Computed values

| Crystal | Symmetry | System | Functional | Result |
|---|---|---|---|---|
| NaBaAgHfS4 | P-42_1m | - | r2SCAN | hole mass (harmonic mean over directions) 1.808 m_e; energy relative to the I-4 order 6.727 meV/atom |
| C14H16Cu2N8S4 | P-1 | pressure: 1 GPa | HLE16 | largest spin moment on one atom 0.330 μB |
| MgScAl6 | P4/mmm | - | r2SCAN | volume 17.2 Å³ per atom |
| YHfNi2 | P4/mmm | same cell size and shape as YHfIr2 | r2SCAN | mean distance to the nearest neighbour 2.802 Å; mean distance from the Ni site to its 13 nearest neighbours 3.004 Å |